α-cristobalite SiO2(101) with 4.9 Q³ silanols/nm², C atom (in C8H13HfO; bonded to 3 H and C) of the adsorbed product of the step O-H* + Hf(MeCp)2Me(OMe) → O-Hf(MeCp)Me(OMe)* + MeCpH, at a coverage of 0.61/nm² | r2SCAN ΔSCF on r2SCAN+rVV10 geometries (remark: its lab check passed, but had no case like this; the product may have lower forms) | carbon 1s ionisation energy referred to the adsorbate-free surface's vacuum level after calibration against a single measured line: 290.86 eV
gaseous N,N'-diisopropyl-N'',N''-dimethylguanidine (Hguan), C atom (bonded to 3 H and C; C-C 1.52 Å; one of 2 alike), isolated molecule | HSE06 ΔSCF on r2SCAN+rVV10 geometries | C 1s core-electron binding energy (CEBE) relative to vacuum after calibration to a single measured line: 289.91 eV | C 1s binding energy shift relative to C bonded to 4 H in gas-phase CH4: -0.93 eV
adsorbate-free Mo (110) facet, C atom (in C3H9Si; bonded to 3 H and Si) of the adsorbed product of the step SiMe3(NMe2) → SiMe3* + NMe2*, at a coverage of 0.89/nm² | RPBE ΔSCF on r2SCAN+rVV10 geometries (remark: its lab check passed, but had no case like this; the product may have lower forms) | C 1s binding energy (referenced to the Fermi level, calibrated to one measured line): 283.99 eV
hydroxylated monoclinic HfO2(-111), with 2.3 terminal OH and 2.3 bridging OH per nm², C atom (bonded to 3 H and C; one of 3 alike) of intact adsorbed tBuCOOH, coverage 0.76 per nm² | HSE06 ΔSCF on r2SCAN+rVV10 geometries (remark: its lab check passed, but had no case like this; at best metastable, as a reacted form is lower) | carbon 1s ionisation energy referred to the adsorbate-free surface's vacuum level after calibration against a single measured line: 289.98 eV
adsorbate-free Cu (111) facet, C atom (in C5MoO5; bonded to O and Mo; one of 3 alike) of the adsorbed product of the step Mo(CO)6 → Mo(CO)5* + CO*, at a coverage of 1.14/nm² | PBEsol ΔSCF on r2SCAN+rVV10 geometries (remark: its lab check passed, but had no case like this; the product may have lower forms) | C 1s binding energy (referenced to the Fermi level, calibrated to one measured line): 286.07 eV
OH-terminated amorphous InGaZnO4 (6.9 OH nm⁻²), C atom (in C5H8InO3; bonded to 3 H and C; one of 2 alike) of the adsorbed product of the step O-In(acac)2* + H2O → O-In(OH)(acac)* + Hacac (earlier: In(acac)3 binds at O-H and loses acac as Hacac), at a coverage of 0.86/nm² | PBEsol ΔSCF on r2SCAN+rVV10 geometries (remark: its lab check passed, but had no case like this; one small patch, and a learned potential made the glass; the surface is metastable, as it has a lower form; the product may have lower forms) | carbon 1s ionisation energy referred to the adsorbate-free surface's vacuum level after calibration against a single measured line: 289.67 eV
(2×2)-O_hcp/Ru(0001) at θ_O = 0.25, C atom (bonded to 3 F and C; one of 2 alike) of intact adsorbed hexafluoroacetylacetone (enol), at a coverage of 0.99/nm² | r2SCAN ΔSCF on r2SCAN+rVV10 geometries (remark: its lab check passed, but had no case like this) | C 1s binding energy (referenced to the Fermi level, calibrated to one measured line): 291.23 eV
adsorbate-free Ir (111) facet, C atom (in C2H6N; bonded to 3 H and N; one of 2 alike) of the adsorbed product of the step SiMe3* → SiMe2* + Me* (earlier: SiMe3(NMe2) dissociates at its bond to NMe2), at a coverage of 0.98/nm² | RPBE ΔSCF on r2SCAN+rVV10 geometries (remark: its lab check passed, but had no case like this; the product may have lower forms) | C 1s binding energy (referenced to the Fermi level, calibrated to one measured line): 284.93 eV
bare (0001)-oriented β-Si3N4 surface, C atom (in C2H5O; bonded to 2 H, O and C) of reacted EtOH (split into C2H5O (on Si) and H (on N)), at a coverage of 0.67/nm² | HSE06 ΔSCF on r2SCAN+rVV10 geometries (remark: its lab check passed, but had no case like this; the surface is metastable, as it has a lower form; other products may be lower) | carbon 1s ionisation energy referred to the adsorbate-free surface's vacuum level after calibration against a single measured line: 291.33 eV
4H-SiC(0001), with one H on each top Si atom, C atom (in C6H18HfN3; bonded to 3 H and N; one of 6 alike) of the adsorbed product of the step Si-H* + Hf(NMe2)4 → Si-Hf(NMe2)3* + HNMe2, coverage 1.02 per nm² | PBEsol ΔSCF on r2SCAN+rVV10 geometries (remark: its lab check passed, but had no case like this; the product may have lower forms) | carbon 1s ionisation energy referred to the adsorbate-free surface's vacuum level after calibration against a single measured line: 290.92 eV | carbon 1s core-electron binding energy shift (ΔCEBE) from the same level in the substrate: 2.76 eV
p(2×2) asymmetric-dimer reconstruction of clean Si(100), C atom (bonded to 3 H and C; one of 3 alike) of intact adsorbed tBuNH2, at a coverage of 0.85/nm² | HSE06 ΔSCF on r2SCAN+rVV10 geometries | carbon 1s ionisation energy referred to the adsorbate-free surface's vacuum level after calibration against a single measured line: 290.23 eV
hydroxylated monoclinic ZrO2 (-111) facet with 4.5 μ-OH groups per nm², C atom (bonded to 3 H and N; one of 2 alike) of intact adsorbed SiMe3(NMe2), at a coverage of 0.75/nm² | r2SCAN ΔSCF on r2SCAN+rVV10 geometries (remark: its lab check passed, but had no case like this; a bond of the surface opens) | carbon 1s ionisation energy referred to the adsorbate-free surface's vacuum level after calibration against a single measured line: 290.05 eV
gaseous tris(N,N'-diisopropylformamidinato)yttrium (Y(iPr-fmd)3), C atom (bonded to 3 H and C; one of 12 alike), molecule in vacuo | RPBE ΔSCF on r2SCAN+rVV10 geometries (remark: its lab check passed, but lacked some of these elements) | C 1s core-electron binding energy (CEBE) relative to vacuum after calibration to a single measured line: 289.83 eV | C 1s binding energy shift relative to C bonded to 4 H in gas-phase CH4: -1.01 eV
bare CoSi2(111), ending in a Si-Co-Si trilayer, C atom (in C2H6N; bonded to 3 H and N; one of 2 alike) of reacted Sn(NMe2)4 (split into C6H18N3Sn (on Co and Si) and C2H6N (on Si)), coverage 0.91 per nm² | RPBE ΔSCF on r2SCAN+rVV10 geometries (remark: its lab check passed, but had no case like this; other products may be lower) | C 1s binding energy (referenced to the Fermi level, calibrated to one measured line): 285.31 eV
hydroxyl-terminated α-Al2O3(0001) at a bridging OH coverage of 15.3 nm⁻², C atom (bonded to 2 H, C and In; one of 3 alike) of intact adsorbed InEt3, at a coverage of 0.73/nm² | HSE06 ΔSCF on r2SCAN+rVV10 geometries (remark: its lab check passed, but had no case like this) | carbon 1s ionisation energy referred to the adsorbate-free surface's vacuum level after calibration against a single measured line: 287.94 eV
gaseous methoxo(methyl)bis(methylcyclopentadienyl)zirconium (Zr(MeCp)2Me(OMe)), C atom (bonded to 3 H and O), isolated molecule | r2SCAN ΔSCF on r2SCAN+rVV10 geometries (remark: its lab check passed, but lacked some of these elements) | C 1s core-electron binding energy (CEBE) relative to vacuum after calibration to a single measured line: 291.70 eV | C 1s binding energy shift relative to C bonded to 4 H in gas-phase CH4: 0.86 eV | C 1s BE shift, initial-state part (reference: C bonded to 4 H in gas-phase CH4): 1.66 eV | C 1s BE shift due to final-state effects, referenced to C with 4 bonded H neighbors in CH4 vapor: -0.80 eV